DFT results

With DFT-PBEsol, we obtain for a neutral N interstitial in YScInN3 (P3m1) (24-atom cell, from the pure elements) a formation energy of 2.65 eV.

With r2SCAN+rVV10, we obtain for a neutral manganese-on-nickel antisite in tetragonal MnNiAl2 (P4/mmm) (32-atom supercell, referenced to the pure elements) (remark: doubtful: it includes the strain energy of another functional's geometry) a formation energy of 0.71 eV.

Calculations on a neutral selenium-on-sulfur antisite in trigonal Al4Te2SeS (P3m1) (32-atom supercell, referenced to the pure elements) with MACE-MPA-0 (machine-learned potential) (remark: doubtful: it includes the strain energy of another functional's geometry) yield a formation energy of 0.20 eV.

With DFT-PBE, we obtain for a neutral selenium-on-sulfur antisite (site 1 of 3) in monoclinic Pt3TeS3Se2 (Cm) (27-atom supercell, referenced to the pure elements) (remark: doubtful: it includes the strain energy of another functional's geometry) a formation energy of 0.08 eV.

With WC, we obtain for the neutral zirconium vacancy in tetragonal Zr2GeSiS2 (P-4m2) (24-atom supercell, referenced to the pure elements) (remark: doubtful: it includes the strain energy of another functional's geometry) a formation energy of 4.51 eV.

With PET-MAD-S 1.6 (machine-learned potential), we obtain for a neutral arsenic-on-indium antisite (next to 4 As) in tetragonal In2SbAs (P-4m2) (32-atom supercell, referenced to the pure elements) a formation energy of 1.89 eV.

Calculations on the neutral indium vacancy (site 4 of 4) in rhombohedral In4PAs3 (R3m) (32-atom supercell, referenced to the pure elements) with MACE-MPA-0 (machine-learned potential) yield a formation energy of 2.02 eV.

Calculations on the neutral silicon vacancy (site 3 of 4) in tetragonal SnSi7 (P-4m2) (32-atom supercell, Si-rich conditions) with optB86b-vdW (remark: doubtful: it includes the strain energy of another functional's geometry) yield a formation energy of 3.40 eV.

With PET-MAD-S 1.6 (machine-learned potential), we obtain for a neutral C vacancy (site 4 of 6) in NbSiC2 (P3m1) (48-atom cell, from the pure elements) a formation energy of 0.69 eV.

With DFT-PBEsol, we obtain for the neutral sodium vacancy (site 1 of 3) in trigonal Na2SeO3 (P321) (36-atom supercell, referenced to the pure elements) a formation energy of 3.78 eV.

Calculations on a neutral O interstitial in LaYSc2O6 (R3) (30-atom cell, from the pure elements) with revPBE (remark: doubtful: it includes the strain energy of another functional's geometry) yield a formation energy of 1.01 eV.

Calculations on a neutral Te vacancy (site 1 of 3) in Mo2STe3 (P3m1) (24-atom cell, from the pure elements) with MACE-MPA-0 (machine-learned potential) (remark: doubtful: it includes the strain energy of another functional's geometry) yield a formation energy of 2.04 eV.

With MACE-MPA-0 (machine-learned potential), we obtain for the neutral oxygen vacancy (site 3 of 3) in tetragonal BaSrNb2O6 (P4/mmm) (30-atom supercell, referenced to the pure elements) a formation energy of 5.72 eV.

Calculations on the neutral nitrogen vacancy in tetragonal ZrHfCN (P4/mmm) (32-atom supercell, referenced to the pure elements) with SevenNet-l3i5 (machine-learned potential) yield a formation energy of 3.45 eV.

Calculations on the neutral silicon vacancy (site 2 of 2) in trigonal Pd6GeSi2 (P3) (27-atom supercell, referenced to the pure elements) with r2SCAN+rVV10 (remark: doubtful: it includes the strain energy of another functional's geometry) yield a formation energy of 2.96 eV.

Calculations on the neutral hafnium vacancy (next to 2 C and 4 N) in orthorhombic Hf4CN3 (Cmmm) (32-atom supercell, referenced to the pure elements) with SevenNet-l3i5 (machine-learned potential) yield a formation energy of 3.35 eV.